Computed values

monoclinic Ga1 Sb1 Se2 Te1 (space group #6), 2D slab, 2 layers by LDA (remark: doubtful: the smearing may have much effect on the result) -> CBM depth below vacuum 5.14 eV
tetragonal Cu3 Pt2 (space group #84), Au at the Pt position (Au_Pt), 1 in 12 by PET-OMat-S (machine-learned potential) -> substitutional energy 0.16 eV
Ba2RuO2Se2 (space group C2/m), As substituting for Se, 25% As by r²SCAN+rVV10 -> net magnetic moment of the simulation cell (spin only) 3 μB, largest local magnetic moment (spin contribution) 1.221 μB
(010)-oriented orthorhombic Ni1 Ti1 surface (space group #62), 4.1 Å film by r2SCAN -> D(E) averaged from about 0.2 eV below to about 0.2 eV above EF 0.992 states/eV per atom
Sc2HfZn6 (space group P6/mmm), (10-10) surface, 19.3 Å film by PBEsol -> D(E) averaged from about 0.2 eV below to about 0.2 eV above EF 0.775 states/eV per atom
W2MoCo3 (space group Pmm2), (110) surface, 8.5 Å film by r2SCAN -> D(E) averaged from about 0.2 eV below to about 0.2 eV above EF 1.198 states/eV per atom
monoclinic La3 Pd1 Zn1 (space group #12) by SevenNet-l3i5 (machine-learned potential) -> mean atomic volume 27.6 Å³/atom
(100)-oriented tetragonal Gd1 Ge2 Pt2 surface (space group #129), 6.4 Å film by PBEsol -> average nearest-neighbor distance 2.579 Å, height difference between the highest and lowest nuclei in the film 4.783 Å, minimum nearest-neighbour distance 2.421 Å
(100)-oriented tetragonal Cd1 Cs1 Li1 Te2 surface (space group #119), 11.5 Å film by r2SCAN -> IP 4.56 eV
indium(III) antimonide-IV (space group #63), Zr at the In position (Zr_In) (site 2 of 2), 1 in 12 by HSE06 (remark: doubtful: it includes the strain energy of another functional's geometry) -> substitutional energy -0.73 eV
orthorhombic Co1 Ir3 Ni2 Y6 Zn3 (space group #44) by r2SCAN -> D(E) averaged from about 0.4 eV below to about 0.4 eV above EF 0.611 states/eV per atom, ΔH_mix relative to Y₂IrCoZn (Imm2) and Y₂IrNiZn (Imm2) 0.673 meV atom⁻¹
MoCS (space group Cmc21), P substituting for S, 1 in 12 by PET-OMAD-S (machine-learned potential) -> substitutional energy -0.58 eV
ScZr4N5 (space group I4/m) by r2SCAN -> mean atomic volume 11.9 Å³/atom
hexagonal Nb3 S4 (space group #176), La at the Nb position (La_Nb), 8.33% La by TM -> D(E) averaged from about 0.4 eV below to about 0.4 eV above EF 0.383 states/eV per atom
Cs2TlSb (space group P21/m), (010) surface, 4.7 Å film by LDA -> CBM depth below vacuum 1.98 eV
(112̄0)-oriented hexagonal scandium monoselenide surface (space group #187), 9.0 Å film by r2SCAN -> D(E) averaged from about 0.2 eV below to about 0.2 eV above EF 0.419 states/eV per atom